## Mo2Co3Ni (P-6m2)
EAM (force field) results
lowest Γ-point phonon frequency excluding acoustic modes (imaginary reported as negative): 49.78 cm-1

## NbVFe (Imma, no. 74), +2.4% (010) biaxial strain, out-of-plane dimension fixed
PET-OMat-S (machine-learned potential) results
lowest Γ-point phonon frequency excluding acoustic modes (imaginary reported as negative): 99.29 cm-1

## TiNbV4 (F-43m, no. 216)
r2SCAN meta-GGA results
lowest Γ-point phonon frequency excluding acoustic modes (imaginary reported as negative): 78.14 cm-1

## MgTlSb (P4/nmm, no. 129)
r2SCAN meta-GGA results
lowest Γ-point phonon frequency excluding acoustic modes (imaginary reported as negative): 38.11 cm-1

## Ag3Cu (I4/mmm, no. 139)
PET-OMat-S (machine-learned potential) results
lowest Γ-point phonon frequency excluding acoustic modes (imaginary reported as negative): 97.03 cm-1

## Hg4Zn3Se2Te5 (R3m)
PET-OMat-S (machine-learned potential) results
lowest Γ-point phonon frequency excluding acoustic modes (imaginary reported as negative): 15.25 cm-1

## YPdP (P63/mmc)
AM05 results
lowest Γ-point phonon frequency excluding acoustic modes (imaginary reported as negative): 62.66 cm-1

## Ca2In2S5 (P-3m1, no. 164), (0001) plane strained biaxially by +0.8%
r²SCAN+D3(BJ) results
lowest Γ-point phonon frequency excluding acoustic modes (imaginary reported as negative): 31.99 cm-1